Simulation summary

Crystal; System; Method; Remark; Result
bilayer of PtSSe (Se-Pt-S from the bottom) on PtSSe (S-Pt-Se from the bottom) in AbC BcA stacking; stacking listed bottom to top, anions in uppercase; rev-vdW-DF2; "not checked against measurements; sensitive to the choice of valence shells"; "ΔE relative to AbC AbC stacking 17.26 meV per unit cell; d_int (distance between the layers' facing atomic planes) 3.114 angstrom"
a bilayer of BiTeBr (Te-Bi-Br from the bottom) with its upper layer shifted 5/6 of the cell's long diagonal from AbC CaB stacking; sites lettered from the bottom, anions in capitals, AbC AbC is at 1/3; r2SCAN+rVV10; not checked against measurements; "ΔE relative to AbC AbC stacking 57.01 meV per unit cell; d_int (distance between the layers' facing atomic planes) 3.643 angstrom; electrostatic potential offset between vacuum plateaus (top minus bottom) -1573.8 mV"
bilayer van der Waals heterostructure of MgCl2 on HfS2 with parallel AbC BcA stacking; sites labeled bottom to top, uppercase for anions and lowercase for cations, strained to the same lattice parameter; DFT (LDA); not checked against measurements; "ΔE relative to AbC AbC stacking 10.98 meV per unit cell; d_int (distance between the layers' facing atomic planes) 3.015 angstrom; electrostatic potential offset between vacuum plateaus (top minus bottom) 67.4 mV; frequency of the shearing vibration between rigid layers 14.5 cm-1; interlayer breathing frequency ωLB in the rigid-layer model 37.9 cm-1"
parallel bilayer of CdI2 in AbC CaB stacking; stacking listed bottom to top, anions in uppercase; optB86b-vdW; "not checked against measurements; sensitive to the choice of valence shells"; "ΔE relative to AbC AbC stacking 80.55 meV per unit cell; d_int (distance between the layers' facing atomic planes) 4.127 angstrom"
SnSSe/ZrS2 heterobilayer (top/bottom) in AbC/CaB stacking, upper layer Se-Sn-S bottom to top; sites labeled bottom to top, uppercase for anions and lowercase for cations, strained to the same lattice parameter; r2SCAN+rVV10; not checked against measurements; "ΔE relative to AbC AbC stacking 70.90 meV per unit cell; d_int (distance between the layers' facing atomic planes) 3.684 angstrom; electrostatic potential offset between vacuum plateaus (top minus bottom) -188.7 mV"
a bilayer of SnSSe (Se-Sn-S from the bottom) on ZrSe2 midway between AbC AbC and AbC BcA stacking; sites lettered from the bottom, anions in capitals, strained to a common lattice; rev-vdW-DF2; "not checked against measurements; sensitive to the choice of valence shells"; "ΔE relative to AbC AbC stacking 25.37 meV per unit cell; d_int (distance between the layers' facing atomic planes) 3.133 angstrom"
AbC BcA-stacked SnSSe/HfSe2 heterobilayer with SnSSe on top, ordered Se-Sn-S from the bottom; sites labeled bottom to top, uppercase for anions and lowercase for cations, strained to the same lattice parameter; DFT (LDA); not checked against measurements; "ΔE relative to AbC AbC stacking 23.61 meV per unit cell; d_int (distance between the layers' facing atomic planes) 2.987 angstrom; electrostatic potential offset between vacuum plateaus (top minus bottom) -416.3 mV; frequency of the shearing vibration between rigid layers 11.8 cm-1; interlayer breathing frequency ωLB in the rigid-layer model 30.0 cm-1"
parallel bilayer MgCl2/ZrS2 with MgCl2 uppermost, stacked AbC CaB; sites labeled bottom to top, uppercase for anions and lowercase for cations, strained to the same lattice parameter; r2SCAN+rVV10; not checked against measurements; "ΔE relative to AbC AbC stacking 56.51 meV per unit cell; d_int (distance between the layers' facing atomic planes) 3.657 angstrom; electrostatic potential offset between vacuum plateaus (top minus bottom) 90.3 mV"
parallel CdI2-type ZnBr2-on-HfSe2 bilayer, AbC BcA stacked; sites labeled bottom to top, uppercase for anions and lowercase for cations, strained to the same lattice parameter; DFT (LDA); not checked against measurements; "ΔE relative to AbC AbC stacking 14.95 meV per unit cell; d_int (distance between the layers' facing atomic planes) 3.118 angstrom; electrostatic potential offset between vacuum plateaus (top minus bottom) 61.4 mV; frequency of the shearing vibration between rigid layers 11.0 cm-1; interlayer breathing frequency ωLB in the rigid-layer model 28.1 cm-1"
parallel bilayer MgCl2/SnS2 with MgCl2 uppermost, stacked AbC CaB; sites labeled bottom to top, uppercase for anions and lowercase for cations, strained to the same lattice parameter; HSE06-D3(BJ) on r2SCAN+rVV10 geometries; "not checked against measurements; sensitive to the layer spacing, which this method didn't relax"; ΔE relative to AbC AbC stacking 71.20 meV per unit cell
a parallel bilayer of CdCl2 with its upper layer shifted 7/12 of the cell's long diagonal from AbC CaB stacking; sites lettered from the bottom, anions in capitals, AbC AbC is at 1/3; r2SCAN+rVV10; not checked against measurements; "ΔE relative to AbC AbC stacking 5.46 meV per unit cell; d_int (distance between the layers' facing atomic planes) 3.052 angstrom"
a parallel bilayer of MgCl2 midway between AbC AbC and AbC BcA stacking; sites lettered from the bottom, anions in capitals; HSE06-D3(BJ) on r2SCAN+rVV10 geometries; "not checked against measurements; sensitive to the layer spacing, which this method didn't relax"; ΔE relative to AbC AbC stacking 10.80 meV per unit cell
a parallel bilayer of MgBr2 on ZrSe2 in AbC CaB stacking; sites lettered from the bottom, anions in capitals, strained to a common lattice; rev-vdW-DF2; "not checked against measurements; sensitive to the choice of valence shells"; "ΔE relative to AbC AbC stacking 64.83 meV per unit cell; d_int (distance between the layers' facing atomic planes) 3.738 angstrom"
a parallel bilayer of CdI2-type ZnBr2 on SnS2 in AbC CaB stacking; sites lettered from the bottom, anions in capitals, strained to a common lattice; r2SCAN+rVV10; not checked against measurements; "ΔE relative to AbC AbC stacking 60.28 meV per unit cell; d_int (distance between the layers' facing atomic planes) 3.817 angstrom; electrostatic potential offset between vacuum plateaus (top minus bottom) 17.8 mV"
bilayer of BiTeCl (Te-Bi-Cl from the bottom) midway between AbC AbC and AbC BcA stacking; stacking listed bottom to top, anions in uppercase; optB86b-vdW; "not checked against measurements; sensitive to the choice of valence shells"; "ΔE relative to AbC AbC stacking 24.39 meV per unit cell; d_int (distance between the layers' facing atomic planes) 3.159 angstrom"